DFT results

scandium nickel arsenide ScNi4As2 (No. 166)
functional: r2SCAN meta-GGA
shear modulus of elasticity: 33 GPa
Young modulus: 93 GPa

BNb5Si3 (No. 193)
functional: r2SCAN meta-GGA
shear modulus of elasticity: 136 GPa
Young modulus: 337 GPa

AlB6EuO18Sr5Y (No. 1)
functional: r2SCAN meta-GGA
shear modulus of elasticity: 50 GPa
Young modulus: 127 GPa

dimorphite (tetraarsenic trisulfide)
functional: r²SCAN+rVV10
shear modulus of elasticity: 7 GPa
Young modulus: 17 GPa

LaN2O3Sr2V (No. 14)
functional: r2SCAN meta-GGA
shear modulus of elasticity: 58 GPa
Young modulus: 142 GPa

Ba2Ta2O7 (I4/mmm)
functional: r²SCAN+rVV10
shear modulus of elasticity: 62 GPa
Young modulus: 165 GPa

O6TeZr2 (No. 14)
functional: r2SCAN meta-GGA
shear modulus of elasticity: 44 GPa
Young modulus: 116 GPa

Ge7Ni18Si2 (No. 187)
functional: r2SCAN meta-GGA
shear modulus of elasticity: 45 GPa
Young modulus: 124 GPa

intermetallic PtCd3 (No. 221)
functional: r2SCAN meta-GGA
shear modulus of elasticity: 29 GPa
Young modulus: 79 GPa

InLiSe3SiTe (No. 1)
functional: r²SCAN+rVV10
shear modulus of elasticity: 12 GPa
Young modulus: 32 GPa

barium iridium tin antimonide BaIr4Sn2Sb10 (No. 12)
functional: r²SCAN+rVV10
shear modulus of elasticity: 71 GPa
Young modulus: 175 GPa

nickel chromite (NiCr2O4) (No. 96)
functional: r²SCAN+U
shear modulus of elasticity: 63 GPa
Young modulus: 170 GPa

IrSiTe3 (No. 162)
functional: r²SCAN+rVV10
shear modulus of elasticity: 15 GPa
Young modulus: 40 GPa

hafnium tantalum carbide Hf10Ta6C15 (No. 229)
functional: r2SCAN meta-GGA
shear modulus of elasticity: 197 GPa
Young modulus: 474 GPa

intermetallic CaIrIn4 (No. 51)
functional: r2SCAN meta-GGA
shear modulus of elasticity: 40 GPa
Young modulus: 101 GPa

Rh2O3(III)-type indium oxide
functional: r²SCAN+rVV10
shear modulus of elasticity: 73 GPa
Young modulus: 192 GPa
observed: In2O3 (phase not stated): Young's modulus = 160.03 GPa (film, 298 K, crystallised by plasma bombardment at -800 V bias, on glass, 30 nm indentation depth, nanoindentation)

MnCoPtGe (F-43m)
functional: r2SCAN meta-GGA
shear modulus of elasticity: 58 GPa
Young modulus: 156 GPa

sodium tantalum nitride NaTaN2 (No. 189)
functional: r2SCAN meta-GGA
shear modulus of elasticity: 15 GPa
Young modulus: 43 GPa

ruthenium vanadium germanide Ru2VGe (No. 225)
functional: r2SCAN meta-GGA
shear modulus of elasticity: 120 GPa
Young modulus: 311 GPa

silver chromium fluoride AgCr2F7 (No. 74)
functional: r2SCAN meta-GGA
shear modulus of elasticity: 34 GPa
Young modulus: 82 GPa

potassium nickel germanide KNi10Ge5 (No. 123)
functional: r2SCAN meta-GGA
shear modulus of elasticity: 44 GPa
Young modulus: 113 GPa

stetindite (cerium(IV) silicate)
functional: r2SCAN meta-GGA
shear modulus of elasticity: 62 GPa
Young modulus: 165 GPa

Na5WSbSe8 (C2)
functional: r²SCAN+rVV10
shear modulus of elasticity: 8 GPa
Young modulus: 20 GPa

intermetallic Hf2Zr3Ru4Pt2 (No. 139)
functional: r2SCAN meta-GGA
shear modulus of elasticity: 84 GPa
Young modulus: 221 GPa